First-principles data

crystal, symmetry, theory, "near-Fermi-level density of states (DOS, window half-width ≈ 0.2 eV) [states/eV per atom]"
InAl7, P4/mmm, PBEsol, 0.385